Simulation summary

hexagonal InAuZr(11-20) surface (P6_3/mmc, hexagonal), film thickness 7.2 Å by BLYP => density of electronic states g(E) within roughly 0.2 eV on either side of the Fermi level 1.015 states/eV per atom
tetragonal Ir2LaGeP(100) surface (P4/nmm, tetragonal), film thickness 4.1 Å by PET-OMat-S (machine-learned potential) => γ_surf 1.04 J/m^2
trigonal Y3Sb2Te (P-3m1, trigonal) by PET-OMat-S (machine-learned potential) => lowest zone-center optical phonon frequency (negative if imaginary) 75.28 cm⁻¹
monoclinic RhFe5(100) surface (C2/m, monoclinic), film thickness 12.9 Å by r²SCAN => γ_surf 2.49 J/m^2